r2SCAN+rVV10 predicts that the reaction 1/2 Br2(g) → Br(surface) on initially bare Rh(100), after adsorbing 13.9 Br per nm² (1.15 nm² cell) (remark: this method missed its lab check; a rebuilt layer, which a real surface needn't reach; its electronic state is in doubt) has a mean reaction energy between zero coverage and this coverage of -1.50 eV and an avg. reaction energy, initial coverage 10.5 nm⁻², final coverage as stated of -0.58 eV.
RPBE//r2SCAN+rVV10 gives the reaction HCl(g) → HCl(surface, split or whole) on monolayer-H-terminated 4H-SiC(0001), one H per surface Si atom, after adsorbing 4.1 HCl per nm² (0.98 nm² surface cell) (remark: r2SCAN+rVV10 missed its lab check on metals; a rebuilt layer, which a real surface needn't reach; on the hexagonally stacked one of this polytype's two terraces) a mean reaction energy between zero coverage and this coverage of -0.22 eV and an avg. reaction energy, initial coverage 3.1 nm⁻², final coverage as stated of -0.39 eV.
r2SCAN+rVV10 predicts that the reaction O(g) → O(surface) on Cl-passivated Ge(111), one Cl per top Ge, with 14.4 nm⁻² O added by adsorption (1.25 nm² surface cell) (remark: this method missed its lab check on metals; a rebuilt layer, which a real surface needn't reach) has a mean reaction energy between zero coverage and this coverage of -5.26 eV.
rev-vdW-DF2//r2SCAN+rVV10 predicts that the reaction OH(surface) + 1/2 F2(g) → F(surface) + 1/2 O2(g) + 1/2 H2(g) on Si(111), with one OH on each top Si atom, after replacing 0.9 OH per nm² by F (1.15 nm² cell) (remark: r2SCAN+rVV10 missed its lab check on metals) has a mean reaction energy between zero coverage and this coverage of -0.58 eV.